DFT-r2SCAN predicts that the hcp Ru (21-31) twin grain boundary with C solute atoms (1.07 solute atoms per nm²) (remark: this method missed its lab check) has a most negative segregation energy among the sites, from the most stable site in bulk Ru (negative = attractive) of -1.44 eV.